Calculated properties

Formula & Case & Functional & Remark & Quadrupole coupling C_Q of ²H [MHz] & Field-gradient asymmetry η \\
\hline
amorphous InGaZnO4 generated with a cooling rate of 3 K/ps & H atom (of a hydroxyl; nearest O at 0.989 and 1.73 Å; its O has Ga at 1.87 Å (which has 4 O), Zn at 2.00 Å (4 O)) at interstitial H (charge +1; as a hydroxyl; nearest metals Ga at 2.3 Å, Zn at 2.4 Å, Zn at 2.5 Å, Ga at 2.6 Å and Zn at 3.2 Å) & HSE06 on r²SCAN geometries & such values missed their lab check, which had only other elements; a learned potential made the glass & 0.220 & 0.09 \\